DFT results

Within DFT-PBEsol, CuAu-ordered InAlAs$_2$ (No. 115) is found to have a single-crystal elastic constant C33 of 90.21 GPa, a single-crystal elastic constant C44 of 42.12 GPa, a ν$_{VRH}$ of 0.284, a Vickers hardness (empirical model) of 4.867 GPa, a longitudinal sound speed in the polycrystalline material of 4.731 km/s and a transverse acoustic velocity v$_T$ in polycrystalline form of 2.600 km/s.